Computed values

| Crystal | Space group | Method | Average volume per atom [Å³ per atom] |
|---|---|---|---|
| InAl3As3Sb | P3m1 | DFT (r2SCAN) | 25.8 |
| Hf2Pt3 intermetallic | I4/mmm | DFT (PBEsol) | 17.3 |
| Ru2NiCu | P4/mmm | r2SCAN+rVV10 | 12.3 |
| LaY3Hf4O14 (lanthanum yttrium hafnium oxide) | R-3m | DFT (PBEsol) | 13.0 |